Calculated properties

With ωB97M-V/SMD//B3LYP-D4, we obtain for the attack of H₃PO₄(aq) that breaks the Si–N bond of Si(OH)₃-NH₂ (a cluster representing silicon nitride) (no further explicit waters, etchant at 1 mol/L, associative path) (remark: this method missed its lab check) a reactant-complex free energy at 25 °C, referenced to the free reactants of -14.4 kJ mol⁻¹, a Gibbs free energy of the first transition state (Si-O bond formation) relative to the separated reactants at 25 °C of -6.9 kJ mol⁻¹, a G(adduct intermediate) − G(separated reactants) at 25 °C of -41.5 kJ mol⁻¹, a G(TS2) − G(separated reactants) for the Si–N bond-breaking step at 25 °C of -19.7 kJ mol⁻¹ and a Gibbs free energy change from the separated reactants to the product complex at 25 °C of -80.1 kJ mol⁻¹.

Calculations on Si-C scission of Si(OH)₃-C₆H₅ by F⁻ in water, modelling a low-k film before or after plasma exposure (3 further explicit waters, etchant at 1 mol/L, associative path) with ωB97M-V/C-PCM//B3LYP-D4 (remark: this method missed its lab check) yield a reactant-complex free energy at 25 °C, referenced to the free reactants of 8.6 kJ mol⁻¹, a Gibbs free energy of the first transition state (Si-F bond formation) relative to the separated reactants at 25 °C of 46.9 kJ mol⁻¹, a G(adduct intermediate) − G(separated reactants) at 25 °C of 29.7 kJ mol⁻¹, a G(TS2) − ΣG(isolated reactants) for Si–C breaking with 2 H transfers at 25 °C of 127.8 kJ mol⁻¹ and a Gibbs free energy change from the separated reactants to the product complex at 25 °C of -65.9 kJ mol⁻¹.

With ωB97M-V/SMD//B3LYP-D4, we obtain for the reaction of InCl₂(H₂O)–NHIn(OH)₂(H₂O) (model compound for InN) with HF and the H₃O⁺ ion that cleaves the In–N linkage in water (3 further explicit waters, etchant at 1 mol/L, its parts already together, a path on which the metal first binds the new group) (remark: this method missed its lab check; includes the metal's uptake of water; the metal may hold too few waters; forms with a further bridge, which can be much lower, were left out) a reactant-complex free energy at 25 °C, referenced to the free reactants of -100.9 kJ mol⁻¹, a Gibbs free energy of the first transition state (In-F bond formation) relative to the separated reactants at 25 °C of -87.7 kJ mol⁻¹, a free energy at 25 °C of the intermediate with the bond unbroken and a new non-aqua ligand on the metal centre, relative to the isolated reactants of -107.1 kJ mol⁻¹ and a ΔG_TS2 (In-N breaking + H transfer, T = 25 °C, relative to the free reactants) of -43.5 kJ mol⁻¹.

Calculations on the aqueous oxidation of the Si-H bond of Si(OSiH3)2(SiH3)-H (a cluster model of silicon's native oxide) by peracetic acid with HF (3 further explicit waters, etchant at 1 mol/L, its parts already together, multistep oxidation) with PBE0-D3(BJ)/SMD//B3LYP-D4 (remark: this method missed its lab check) yield a reactant-complex free energy at 25 °C, referenced to the free reactants of 24.5 kJ mol⁻¹, a G(TS1) − G(separated reactants) for Si–O bond formation with H transfer at 25 °C of 64.6 kJ mol⁻¹, a G(adduct intermediate) − G(separated reactants) at 25 °C of 62.3 kJ mol⁻¹, a ΔG of TS2 relative to the separated reactants (H–O formation, Si–H and O–O cleavage, 2 H transfers, 25 °C) of 87.6 kJ mol⁻¹ and a Gibbs free energy change from the separated reactants to the product complex at 25 °C of -435.5 kJ mol⁻¹.

Calculations on the aqueous cleavage of the Al-N bond of AlCl2(H2O)-NHAl(OH)2(H2O) (a cluster model of AlN) by HF (3 further explicit waters, etchant at 1 mol/L, a path on which the metal first binds the new group) with ωB97M-V/SMD//B3LYP-D4 (remark: this method missed its lab check; includes the metal's uptake of water; the metal may hold too few waters; forms with a further bridge, which can be much lower, were left out) yield a reactant-complex free energy at 25 °C, referenced to the free reactants of -22.6 kJ mol⁻¹, a G(TS1) − G(separated reactants) for Al–F bond formation with H transfer at 25 °C of 15.3 kJ mol⁻¹, a free energy at 25 °C of the intermediate with the bond unbroken and a new non-aqua ligand on the metal centre, relative to the isolated reactants of -50.8 kJ mol⁻¹, a G(TS2) − G(separated reactants) for the Al–N bond-breaking step at 25 °C of 12.5 kJ mol⁻¹ and a Gibbs free energy change from the separated reactants to the product complex at 25 °C of -103.8 kJ mol⁻¹.

Calculations on Ge–O bond cleavage in Ge(OH)₃-OSiH₃, a cluster model of oxidized SiGe, via acidic hydrolysis with H₃O⁺ in aqueous solution (2 further explicit waters, etchant at 1 mol/L, associative path) with ωB97M-V/C-PCM//B3LYP-D4 (remark: this method missed its lab check; probably too high, as the hydronium must stay beside the bond) yield a reactant-complex free energy at 25 °C, referenced to the free reactants of 30.1 kJ mol⁻¹, a ΔG(INT1, adduct) at 25 °C relative to separated reactants of 41.4 kJ mol⁻¹, a free energy of the hydrogen-transfer transition state TS2 with respect to the isolated reactants at 25 °C of 51.1 kJ mol⁻¹, a Gibbs free energy change from the separated reactants to the second intermediate, an adduct, at 25 °C of 39.5 kJ mol⁻¹, a free energy of the third transition state (Ge-O bond breaking with hydrogen transfer) with respect to the isolated reactants at 25 °C of 48.0 kJ mol⁻¹ and a Gibbs free energy change from the separated reactants to the product complex at 25 °C of 47.4 kJ mol⁻¹.

Calculations on HF attack on a Zr(OH)₃-OZr(OH)₃ cluster representing ZrO₂ with Zr–O bond rupture in aqueous medium (4 further explicit waters, etchant at 1 mol/L, a path on which the metal first binds the new group) with LC-ωPBE-D3(BJ)/SMD//B3LYP-D4 (remark: this method missed its lab check; includes the metal's uptake of water; the metal may hold too few waters; forms with a further bridge, which can be much lower, were left out) yield a reactant-complex free energy at 25 °C, referenced to the free reactants of -88.7 kJ mol⁻¹, a Gibbs free energy of the first transition state (Zr-F bond formation) relative to the separated reactants at 25 °C of -55.7 kJ mol⁻¹, a free energy of intermediate 1 (bond not yet cleaved, new ligand other than water bound to the metal) at 25 °C with respect to the separated reactants of -120.2 kJ mol⁻¹, a Gibbs free energy change from the isolated reactants to the second transition state (involving 2 H transfers) at 25 °C of -97.0 kJ mol⁻¹, a ΔG(separated reactants → Int2) at 25 °C, with the bond still intact and a new ligand other than water on the metal of -134.1 kJ mol⁻¹ and a free energy of the third transition state (2 hydrogen transfers) relative to the isolated reactants at 25 °C of -83.8 kJ mol⁻¹.

With PBE0-D3(BJ)/SMD//B3LYP-D4, we obtain for the aqueous cleavage of the Si-H bond of Si(CH3)3-H (a cluster model of hydrogen-rich SiC or SiCO) by F⁻ (3 further explicit waters, etchant at 1 mol/L, associative path) (remark: this method missed its lab check) a reactant-complex free energy at 25 °C, referenced to the free reactants of 26.2 kJ mol⁻¹, a Gibbs free energy of the first transition state (Si-F bond formation) relative to the separated reactants at 25 °C of 109.3 kJ mol⁻¹, a ΔG(INT1, adduct) at 25 °C relative to separated reactants of 104.5 kJ mol⁻¹, a G(TS2) − G(separated reactants) for the Si–H bond-breaking step at 25 °C of 106.0 kJ mol⁻¹, a Gibbs free energy change at 25 °C from the separated reactants to the second intermediate, with the bond broken and a new group bonded to the central atom of 77.9 kJ mol⁻¹ and a TS3 free energy referenced to the free reactants (H transfer, 25 °C) of 90.3 kJ mol⁻¹.